DFT results

formula  case  method  remark  result
gas-phase protolysis MoCp2Cl2 + N2H4 → Mo(NH2NH)Cp2Cl + HCl  -  PW6B95-D3(BJ)//ωB97X-D3(BJ)  the same calculation in ωB97M-V missed its lab check on transition metals' reaction enthalpies  reaction enthalpy ΔH_r (298 K) 72.0 kJ/mol
the gas-phase abstraction Rh(EtCp)(CO)2 + F → Rh(cyclo[C(CH2CH2)CHCHCHCH])(CO)2 + HF  -  PW6B95-D3(BJ)//ωB97X-D3(BJ)  the same calculation in ωB97M-V missed its lab check on transition metals' reaction enthalpies  reaction enthalpy ΔH_r (298 K) -137.8 kJ/mol
insertion WOCl4(g) + SiHCl(g) → WO(SiHCl2)Cl3(g)  -  r2SCAN-D4//ωB97X-D3(BJ)  the same calculation in ωB97M-V missed its lab check on transition metals' reaction enthalpies  reaction enthalpy ΔH_r (298 K) -222.3 kJ/mol
the gas-phase abstraction Ga(C2H5)3 + Cl → Ga(CH3CH)(C2H5)2 + HCl  -  PW6B95-D3(BJ)//ωB97X-D3(BJ)  -  reaction enthalpy ΔH_r (298 K) -42.0 kJ/mol
gas-phase protolysis TiCpCl3 + HBr → TiCpBrCl2 + HCl  -  PW6B95-D3(BJ)//ωB97X-D3(BJ)  the same calculation in ωB97M-V missed its lab check on transition metals' reaction enthalpies  reaction enthalpy ΔH_r (298 K) -3.1 kJ/mol
gas-phase ligand exchange Rh(acac)(cod) + SiH2Cl2 → RhH(cod) + SiHCl2OC(CH3)(CHC(CH3)(O))  acac: acetylacetonate, cod: 1,5-cyclooctadiene  PBE0-D3(BJ)//ωB97X-D3(BJ)  not checked against measurements  reaction enthalpy ΔH_r (298 K) 104.0 kJ/mol
the gas-phase ligand exchange Co(tmeda)Cl2 + SiH(CH3)3 → CoH(tmeda)Cl + SiCl(CH3)3  tmeda: tetramethylethylenediamine  ωB97M-V//ωB97X-D3(BJ)  not checked against measurements  reaction enthalpy ΔH_r (298 K) 64.9 kJ/mol; reaction Gibbs energy Δ_rG at 100 °C and 1 bar 60.9 kJ/mol; reaction Gibbs energy Δ_rG at 200 °C and 1 bar 59.3 kJ/mol; reaction Gibbs energy Δ_rG at 300 °C and 1 bar 57.6 kJ/mol; reaction Gibbs energy Δ_rG at 400 °C and 1 bar 55.7 kJ/mol
gas-phase oxidative addition Ru(cod)(CO)2 + SiH2Cl2 → Ru(SiH2Cl)(cod)Cl(CO)2  cod: 1,5-cyclooctadiene  r2SCAN-D4//ωB97X-D3(BJ)  the same calculation in ωB97M-V missed its lab check on transition metals' reaction enthalpies  reaction enthalpy ΔH_r (298 K) -88.8 kJ/mol